## β-Si3N4(0001) with 6.0 F and 6.0 NH per nm², recoil ejection of NH from the surface, kick along the outward normal to the group NH as a whole, which has 2 N-Si bonds to the surface and whose N lies 1.32 Å below the highest atom, 1.50 nm² cell at 0 K
DFT-r2SCAN results
mean length of its N-Si bonds to the surface (before the kick): 1.70 Å
N-H bond length within the group (before the kick): 1.02 Å
summed Bader atomic charges of the moiety before the momentum kick: -1.51 e
net atomic charge from Bader analysis of the N atom about to be kicked: -1.98 e
average Bader charge on the bonded Si neighbours prior to recoil: 3.10 e